- β-ZrF4(100) decorated with a single ZrF4 unit, reaction Zr* + 4 F* + HI(g) → ZrF3I(g) + HF(g) at the added Zr atom (originally bonded to 6 F), 1.54 nm² cell: HSE06-D3(BJ)//r²SCAN+rVV10 (remark: r2SCAN+rVV10 missed its lab check on which materials etch) overall reaction energy per atom removed 1.87 eV
- NiO (100) surface, no adsorbates, reaction Ni* + 2 HCl(g) + pyridine(g) → Ni vacancy holding 2 H + NiCl2(py)(g) (py = pyridine) at a top Ni atom (originally bonded to 5 O), 1.38 nm² cell: ωB97M-V//r²SCAN+rVV10 (remark: not checked against measurements) overall reaction energy per atom removed -0.61 eV
- fluorinated rutile SnO2(110), with 9.3 F per nm², reaction Sn* + 4 F* + NMe3(g) → Sn vacancy + SnF4(NMe3)(g) at a top Sn atom (originally bonded to 5 O and 1 F), 1.29 nm² cell: ωB97M-V//r²SCAN+rVV10 (remark: not checked against measurements; sensitive to the slab's thickness) overall reaction energy per atom removed 4.43 eV
- SnF4 (bulk) (space group I4/mmm), etch reaction SnF4(s) + 3 CH3COOH(g) → SnF(CH3COO)3(g) + 3 HF(g): RPBE//r²SCAN+rVV10 (remark: only r2SCAN+rVV10 has a lab check's verdict) overall reaction energy per atom removed 0.26 eV
- GaF3 (bulk) (space group R-3c), etch reaction GaF3(s) + 3 NH3(g) → Ga(NH2)3(g) + 3 HF(g): HSE06-D3(BJ)//r²SCAN+rVV10 (remark: only r2SCAN+rVV10 has a lab check's verdict) overall reaction energy per atom removed 3.78 eV
- ZrF4 (β polymorph), (-111) surface, reaction Zr* + 4 F* + 4 SiH4(g) → Zr vacancy + ZrH4(g) + 4 SiH3F(g) at a top Zr atom (originally bonded to 6 F), 1.80 nm² cell: rev-vdW-DF2//r²SCAN+rVV10 (remark: r2SCAN+rVV10 missed its lab check on which materials etch) overall reaction energy per atom removed 7.18 eV
- fluorine-terminated m-HfO2(-111) with a F surface density of 18.3 nm⁻², reaction Hf* + 4 F* + 3 C2H6(g) → Hf vacancy + HfF(C2H5)3(g) + 3 HF(g) at a top Hf atom (originally bonded to 6 F; already out on the surface, 6.3 Å from its lattice site), in a rebuilt form of the surface, 1.31 nm² cell: RPBE//r²SCAN+rVV10 (remark: r2SCAN+rVV10 missed its lab check on which materials etch; the surface has many rebuilt forms, and lower ones may exist; the surface is metastable, as it has a lower form) overall reaction energy per atom removed 8.38 eV
- non-crystalline HfOF2, reaction Hf* + 4 F* + 4 Hacac(g) → Hf vacancy + Hf(acac)4(g) + 4 HF(g) at a top Hf atom (originally bonded to 6 F), 1.39 nm² cell: r²SCAN+rVV10 (remark: this method missed its lab check on which materials etch; one site of one small amorphous model) overall reaction energy per atom removed 2.91 eV